## Mg2Ag5Al3 in C2/m, monoclinic
r²SCAN results
elastic constant (C46): 6.7 GPa

## IrSbTe in P21/c
r²SCAN results
electrons per atom (filled shells, Te 5s): 1.8
band centre from the valence band top (filled shells, Te 5s): -12.47 eV
electrons per atom (filled shells, Te 5p): 4.1
band centre from the valence band top (filled shells, Te 5p): -4.27 eV